Computed values

Crystal  Case  Method  Remark  Result
Rh(Me-amd)(CO)2* → Rh(CH3NC(CH3)NCH2)(CO)2* + H* on Rh(111) with 6.4 CH3 nm⁻² preadsorbed  1.57 nm² cell, Me-amd: N,N'-dimethylacetamidinate  rev-vdW-DF2  this method missed its lab check on clean surfaces' barriers; any barrier to entering the layer is left out  ETS relative to the gas-phase reactant -1.56 eV
decomposition of TiI4* to TiI3* + I* over aluminum-terminated Al3Ti(110) with preadsorbed hydrogen (17.1 atoms/nm²)  1.4 nm² cell  RPBE//rev-vdW-DF2  the search may have missed a lower arrangement of the layer; the top lies below the separated reactants or products  ETS relative to the gas-phase reactant 0.05 eV; change in apparent activation energy relative to the clean surface, both measured from the gas phase 1.05 eV
the reaction Nb(CH3)3Cl2* → Nb(CH3)2Cl2* + CH3* on Si-terminated NbSi2(10-12) precovered with 5.2 I per nm²  1.53 nm² cell  RPBE//rev-vdW-DF2  the layer rearranges into a higher form than its reference, and a lower one may exist  ETS relative to the gas-phase reactant 4.32 eV
bond scission in SiCl3OH* to give SiCl3* and OH* on Si-terminated Mo3Si(110) with a pre-existing O adlayer of 11.8 atoms per nm²  1.35 nm² cell  rev-vdW-DF2  this method missed its lab check on clean surfaces' barriers; the layer has a lower arrangement that the search missed; the surface itself rearranges; only an estimate, as no saddle converged  ETS relative to the gas-phase reactant 0.98 eV; change in apparent activation energy relative to the clean surface, both measured from the gas phase 1.29 eV
H2O2* dissociation to OOH* and H* on the Ir(111) surface at a Cp precoverage of 1.9 nm⁻²  1.61 nm² cell  rev-vdW-DF2  this method missed its lab check on clean surfaces' barriers; the layer has a lower arrangement that the search missed; any barrier to entering the layer is left out  ETS relative to the gas-phase reactant -0.29 eV
reaction Al(CH3)2Cl* → Al(CH3)Cl* + CH3* on Al-terminated θ-CuAl2(001) precovered with 3.8 (Cp) per nm²  1.83 nm² cell  rev-vdW-DF2  this method missed its lab check on clean surfaces' barriers; the barrier may be far too high, as the path may not begin at the reactant's lowest pose; the layer rearranges into a higher form than its reference, and a lower one may exist; the search may have missed a lower arrangement of the layer  ETS relative to the gas-phase reactant 0.67 eV
reaction Ru(C6H6)(chd)* → Ru(C6H6)* + chd* on Ru(10-15) precovered with 11.8 H per nm²  1.69 nm² cell, chd: 1,3-cyclohexadiene  optB88-vdW//rev-vdW-DF2  the same calculation in rev-vdW-DF2 missed its lab check on clean surfaces' barriers; DFT didn't follow the whole path  ETS relative to the gas-phase reactant -2.06 eV; change in apparent activation energy relative to the clean surface, both measured from the gas phase 1.51 eV
Al(CH3)2Cl* → Al(CH3)Cl* + CH3* on Cp-precovered (3.0 nm⁻²) Al/Sc-terminated Al3Sc(111)  2.03 nm² cell  RPBE//rev-vdW-DF2  the surface itself rearranges; may include a further rebuilding of the surface; any barrier to entering the layer is left out  ETS relative to the gas-phase reactant 1.50 eV
ligand elimination from Mo((CH3)3CN)2Cl2* to Mo((CH3)3CN)Cl2* + (CH3)3CN* on the Cl-covered (6.8 per nm²) (110) face of molybdenum  1.75 nm² cell  RPBE//rev-vdW-DF2  -  ETS relative to the gas-phase reactant 2.77 eV; change in apparent activation energy relative to the clean surface, both measured from the gas phase 4.34 eV
reaction Ni(dmap)2* → Ni(CH3N(CH3)CH2C(CH3)O)(dmap)* + H* on Al/Ni-terminated NiAl(110) precovered with 4.9 Al(CH3) per nm²  1.64 nm² cell, dmap: 1-dimethylamino-2-propoxide  RPBE//rev-vdW-DF2  the barrier may be too high, as the path starts above the reactants' lowest state; any barrier to entering the layer is left out; the top lies below the separated reactants or products  ETS relative to the gas-phase reactant 2.83 eV
reaction Ru(Me-amd)2(CO)2* → Ru(Me-amd)2(CO)* + CO* on Al-terminated RuAl(100) precovered with 2.5 CH3 per nm²  1.61 nm² cell, Me-amd: N,N'-dimethylacetamidinate  optB88-vdW//rev-vdW-DF2  the same calculation in rev-vdW-DF2 missed its lab check on clean surfaces' barriers; the barrier may be far too high, as the path may not begin at the reactant's lowest pose; the saddle has no imaginary mode on a rigid slab; any barrier to entering the layer is left out; DFT didn't follow the whole path  ETS relative to the gas-phase reactant -1.84 eV
SiH4* → SiH3* + H* step on Si-terminated TaSi2(10-12) at a N(CH3)2 precoverage of 3.9 nm⁻²  1.53 nm² cell  RPBE//rev-vdW-DF2  the layer rearranges into a higher form than its reference, and a lower one may exist  ETS relative to the gas-phase reactant 0.65 eV; change in apparent activation energy relative to the clean surface, both measured from the gas phase 0.77 eV
loss of one Cl atom from adsorbed SiCl3I to the Co/Si-terminated CoSi2(110) surface, leaving SiCl2I* and Cl*  -  RPBE//rev-vdW-DF2  a lower path, on which other bonds change too, may exist  ETS relative to the gas-phase reactant 1.26 eV
the reaction C2H2* → 2 CH* on Ru/Si-terminated CsCl-type RuSi(110) precovered with 14.4 Si per nm²  0.97 nm² cell  r²SCAN+rVV10//rev-vdW-DF2  the same calculation in rev-vdW-DF2 missed its lab check on clean surfaces' barriers; the barrier may be too high, as the path starts above the reactants' lowest state; the surface itself rearranges  ETS relative to the gas-phase reactant -0.73 eV; change in apparent activation energy relative to the clean surface, both measured from the gas phase 0.07 eV